third transition structure along the Si–N scission pathway for the aqueous reaction of H₂PO₄⁻ with silicon nitride modeled as a Si(NHSiH₃)₂(NH₂)-NH₂ cluster, 3 further explicit waters, etchant at 1 mol/L, associative path; at this point: Si-N breaks
functional: B3LYP-D4/C-PCM
Si-N distance (bond to the leaving group): 2.614 Å
magnitude of the imaginary frequency: 110 cm-1

Zn₂SnO₄ (P₄₁₂₂) with a 6.25% Mo fraction on the Sn sublattice (7.7×10²⁰ cm⁻³), periodic array of neutral dopants, at the undoped r2SCAN lattice, site symmetry 2
functional: r2SCAN
remark: not checked against measurements
mean nearest-neighbor distance of Mo: 2.051 Å
shortest nearest-neighbor distance of Mo: 1.972 Å
longest nearest-neighbor distance of Mo: 2.100 Å
displacement of Mo from the lattice site: 0.01 Å
magnetic moment per dopant: 2 μB
mean nearest-neighbor distance of the replaced atom in the undoped host: 2.076 Å

amorphous Ga2O3, Ga atom (bonded to 4 O; 3.63 Å from the defect) at an O vacancy (charge 0; the missing O was bonded to 2 Ga; nearest metals Ga at 1.4 Å, Ga at 1.6 Å, Ga at 2.7 Å, Ga at 3.6 Å and Ga at 3.6 Å)
functional: HSE06 on r2SCAN geometries
remark: such values missed their lab check; a learned potential made the glass
quadrupole coupling C_Q of ⁷¹Ga: -12.7 MHz

2H-MoS₂ (P6₃/mmc, No. 194), substitutional selenium impurity at the sulfur site, 2H polytype, at the measured lattice, charge 0, atom: Mo with 5 S at 2.40 Å and 1 Se at 2.52 Å, 2.5 Å from the defect
functional: r2SCAN
Bader charge of Mo (ground state): 1.20 e
change in the Bader charge of Mo (from the perfect crystal): -0.04 e